Computed values

monoclinic HfO2 (P21/c), F on O's site next to S on O's site, charge 0, spin 1/2, on the O site with 3 Hf at a mean 2.08 Å and the O site with 3 Hf at a mean 2.08 Å, about C1 symmetry, nucleus: Hf with 6 O at 2.03 to 2.32 Å and 1 S at 2.40 Å, 4.45 Å from the atom with the most spin
functional: HSE06
remark: hardly checked against measurements for such a metal; this charge is never the stable one; the orbital term is left out, and may be large; the isotropic part lacks core polarization
isotropic hyperfine coupling constant of ¹⁷⁷Hf: 11.0 MHz
¹⁷⁷Hf anisotropic hyperfine parameter b (A∥ = a + 2b): 0.49 MHz